First-principles data

We ran HSE06 on Cd1 Mg2 Se4 Zn1 (space group No. 160) and found that its calculated bandgap energy is 2.3 eV.